{"formula": "NbPt12Ga3", "sg": "#123", "xc": "r2SCAN meta-GGA", "magnetization M [μB/atom]": 0.00}
{"formula": "CeCoGa", "sg": "#62", "xc": "r2SCAN meta-GGA", "magnetization M [μB/atom]": 0.00}
{"formula": "Li2CdSnS4", "sg": "#4", "xc": "r²SCAN+rVV10", "magnetization M [μB/atom]": 0.00}
{"formula": "Rb2LiLaH6", "sg": "#225", "xc": "HSE06 hybrid DFT", "magnetization M [μB/atom]": 0.00}
{"formula": "Ru3Zn", "sg": "#57", "xc": "r2SCAN meta-GGA", "magnetization M [μB/atom]": 0.00}
{"formula": "cubic Laves phase CaIr2", "xc": "r2SCAN meta-GGA", "magnetization M [μB/atom]": 0.15}
{"formula": "MgGeN2", "sg": "#122", "xc": "r2SCAN meta-GGA", "magnetization M [μB/atom]": 0.00}
{"formula": "SrCu2Ga", "sg": "#166", "xc": "r2SCAN meta-GGA", "magnetization M [μB/atom]": 0.00}
{"formula": "KBa3Cu8S8", "sg": "#6", "xc": "r2SCAN meta-GGA", "magnetization M [μB/atom]": 0.00}
{"formula": "Hf8In4N5", "sg": "#187", "xc": "r2SCAN meta-GGA", "magnetization M [μB/atom]": 0.00}
{"formula": "CdAl3SiP5", "sg": "#4", "xc": "r2SCAN meta-GGA", "magnetization M [μB/atom]": 0.00}
{"formula": "Y3Bi5O12", "sg": "P212121", "xc": "r²SCAN+U", "magnetization M [μB/atom]": 0.00}
{"formula": "CaYPS", "sg": "Pmmn", "xc": "r2SCAN meta-GGA", "magnetization M [μB/atom]": 0.00}
{"formula": "BaLa2ZnTe5", "sg": "#140", "xc": "r²SCAN+rVV10", "magnetization M [μB/atom]": 0.00}
{"formula": "tetragonal BaC2", "xc": "r2SCAN meta-GGA", "magnetization M [μB/atom]": 0.00}
{"formula": "TaTe2", "sg": "#160", "xc": "r²SCAN+rVV10", "magnetization M [μB/atom]": 0.00}